DFT (r2SCAN) predicts that an O atom (bonded to 4 In; 3.15 Å from the defect) at interstitial H (charge -1; as a hydroxyl; nearest metals Zn at 2.3 Å, In at 2.6 Å, In at 2.6 Å, Zn at 2.9 Å and In at 3.0 Å) in amorphous phase of In-Ga-Zn-O with 4:1:1 cation stoichiometry (remark: such values missed their lab check; a learned potential made the glass; it may ionize in a larger cell; metals trap two of the electrons, and in HSE06 such forms are almost never as stable as charge +1) has an oxygen-17 quadrupolar coupling C_Q of -2.39 MHz and an EFG asymmetry parameter η of 0.83.
DFT (r2SCAN) gives an O atom (neighbours In at 2.13 Å (which has 5 O), In at 2.29 Å (5 O), In at 2.32 Å (6 O), In at 2.33 Å (5 O); 2.4 Å from the defect) at an O vacancy (charge 0; the missing O was bonded to 3 In; nearest metals In at 1.9 Å, In at 1.9 Å, In at 2.5 Å, In at 3.0 Å and Ga at 3.4 Å) in amorphous phase of In-Ga-Zn-O with 3:2:1 cation stoichiometry (remark: such values missed their lab check; a learned potential made the glass) an oxygen-17 quadrupolar coupling C_Q of -2.38 MHz and an EFG asymmetry parameter η of 0.48.
LAK on r2SCAN geometries gives an O atom (bonded to 2 Ga; to 3 Ga without the defect; 2.06 Å from the defect) at an O vacancy (charge +2; the missing O was bonded to 4 Ga; nearest metals Ga at 2.0 Å, Ga at 2.1 Å, Ga at 2.3 Å, Ga at 2.4 Å and Ga at 3.6 Å) in amorphous Ga-Zn oxide (Ga:Zn = 5:1) (remark: such values missed their lab check; a learned potential made the glass) an oxygen-17 quadrupolar coupling C_Q of -5.27 MHz.
LAK on r2SCAN geometries gives an O atom (bonded to 1 Ga and 2 Zn at 1.83 to 1.89 Å) in amorphous phase of In-Ga-Zn-O with 2:3:1 cation stoichiometry (defect-free, quenched sample 6) (remark: such values missed their lab check; a learned potential made the glass) an oxygen-17 quadrupolar coupling C_Q of 4.37 MHz.
LAK on r2SCAN geometries predicts that an O atom (bonded to 1 In and 2 Ga; 3.29 Å from the defect) at an O vacancy (charge +2; the missing O was bonded to 1 In, 1 Ga and 1 Zn; nearest metals Zn at 1.9 Å, In at 2.2 Å, Zn at 2.5 Å, Ga at 3.1 Å and Zn at 3.4 Å) in amorphous InGaZnO4 (cooled at 270 K/ps) (remark: such values missed their lab check; a learned potential made the glass; includes a lasting rearrangement of the glass; the sign means little, as η is near 1) has an oxygen-17 quadrupolar coupling C_Q of 4.11 MHz.
LAK on r2SCAN geometries gives an O atom (bonded to 2 In and 1 Ga; to 2 In, 1 Ga and 1 Zn without the defect; 3.99 Å from the defect) at interstitial H (charge -1; as H on metal; nearest metals Ga at 1.7 Å, Zn at 1.8 Å, Ga at 2.8 Å, Ga at 3.0 Å and Ga at 3.1 Å) in amorphous In-Ga-Zn oxide (In:Ga:Zn = 1:4:1) (remark: such values missed their lab check; a learned potential made the glass; usually not the lowest form at this charge) an oxygen-17 quadrupolar coupling C_Q of 4.38 MHz.
DFT (r2SCAN) gives an O atom (bonded to 1 In, 1 Ga and 1 Zn; 3.22 Å from the defect) at interstitial H (charge -1; as H on metal; nearest metals Ga at 1.6 Å, Ga at 2.7 Å, Zn at 2.7 Å, Zn at 3.0 Å and Zn at 3.3 Å) in amorphous phase of In-Ga-Zn-O with 1:2:1 cation stoichiometry (remark: such values missed their lab check; a learned potential made the glass; usually not the lowest form at this charge; the sign means little, as η is near 1) an oxygen-17 quadrupolar coupling C_Q of 5.21 MHz and an EFG asymmetry parameter η of 0.92.
HSE06 on r2SCAN geometries predicts that an O atom (bonded to 4 In; 3.44 Å from the defect) at an O vacancy (charge +2; the missing O was bonded to 2 In and 1 Ga; nearest metals In at 2.2 Å, In at 2.3 Å, Ga at 2.8 Å, Ga at 3.3 Å and Ga at 3.5 Å) in a-InGaO (In:Ga = 1:2) (remark: such values missed their lab check; a learned potential made the glass; includes a lasting rearrangement of the glass) has an oxygen-17 quadrupolar coupling C_Q of 5.06 MHz.
DFT (r2SCAN) predicts that an O atom (bonded to 2 In and 1 Ga; 3.74 Å from the defect) at an O vacancy holding one H (charge -1; as H on metal; the missing O was bonded to 2 In and 1 Ga; nearest metals Ga at 1.5 Å, In at 1.8 Å, In at 2.3 Å, Ga at 3.0 Å and Ga at 3.3 Å) in a-InGaO (In:Ga = 1:1) (remark: such values missed their lab check; a learned potential made the glass; it may ionize in a larger cell; metals trap two of the electrons, and in HSE06 such forms are almost never as stable as charge +1) has an oxygen-17 quadrupolar coupling C_Q of 5.87 MHz and an EFG asymmetry parameter η of 0.41.
LAK on r2SCAN geometries predicts that an O atom (bonded to 5 In at 2.16 to 2.60 Å) in amorphous In-Ga oxide (In:Ga = 2:1) (defect-free, quenched sample 3) (remark: such values missed their lab check; a learned potential made the glass) has an oxygen-17 quadrupolar coupling C_Q of 1.83 MHz.
HSE06 on r2SCAN geometries predicts that an O atom (neighbours In at 2.11 Å (which has 5 O), In at 2.16 Å (5 O), In at 2.19 Å (6 O), In at 2.31 Å (6 O); 2.42 Å from the defect) at an O vacancy (charge 0; the missing O was bonded to 4 In; nearest metals In at 2.0 Å, In at 2.0 Å, In at 2.5 Å, In at 2.6 Å and In at 3.3 Å) in a-InZnO (In:Zn = 2:1) (remark: such values missed their lab check; a learned potential made the glass; it may ionize in a larger cell; includes a lasting rearrangement of the glass; the sign means little, as η is near 1) has an oxygen-17 quadrupolar coupling C_Q of -2.61 MHz and an EFG asymmetry parameter η of 0.87.
LAK on r2SCAN geometries predicts that an O atom (bonded to 1 In and 3 Zn at 1.85 to 2.13 Å) in a-InZnO (In:Zn = 1:5) (defect-free, quenched sample 3) (remark: such values missed their lab check; a learned potential made the glass; the sign means little, as η is near 1) has an oxygen-17 quadrupolar coupling C_Q of -1.74 MHz.
DFT (r2SCAN) gives an O atom (bonded to 2 Ga and 1 Zn; to 2 Ga and 2 Zn without the defect; 1.90 Å from the defect) at interstitial H (charge +1; as a hydroxyl; nearest metals Zn at 2.5 Å, Ga at 2.5 Å, Zn at 2.5 Å, Zn at 2.6 Å and Ga at 2.8 Å) in a-GaZnO (Ga:Zn = 1:1) (remark: such values missed their lab check; a learned potential made the glass; includes a lasting rearrangement of the glass) an oxygen-17 quadrupolar coupling C_Q of 5.17 MHz and an EFG asymmetry parameter η of 0.66.
LAK on r2SCAN geometries predicts that an O atom (bonded to 2 In and 2 Zn at 2.02 to 2.46 Å) in amorphous In-Zn oxide (In:Zn = 1:2) (defect-free, quenched sample 5) (remark: such values missed their lab check; a learned potential made the glass) has an oxygen-17 quadrupolar coupling C_Q of -2.18 MHz.
DFT (r2SCAN) predicts that an O atom (bonded to 3 Ga; 1.44 Å from the defect) at an O vacancy (charge 0; the missing O was bonded to 4 Ga; nearest metals Ga at 2.0 Å, Ga at 2.1 Å, Ga at 2.3 Å, Ga at 2.3 Å and Ga at 3.1 Å) in amorphous Ga$_2$O$_3$ (a-Ga$_2$O$_3$) (remark: such values missed their lab check; a learned potential made the glass) has an oxygen-17 quadrupolar coupling C_Q of 5.17 MHz and an EFG asymmetry parameter η of 0.04.
LAK on r2SCAN geometries predicts that an O atom (bonded to 2 Ga; 2.91 Å from the defect) at an O vacancy with two H 3.4 and 5.8 Å away (charge +2; as one H on metal and a hydroxyl; the missing O was bonded to 2 Ga and 1 Zn; the metals nearest to the vacant site are Ga at 1.7 Å, Ga at 2.0 Å, Zn at 2.2 Å, Ga at 3.3 Å and Zn at 3.4 Å) in amorphous Ga-Zn oxide (Ga:Zn = 2:1) (remark: such values missed their lab check; a learned potential made the glass; includes a lasting rearrangement of the glass) has an oxygen-17 quadrupolar coupling C_Q of -4.97 MHz.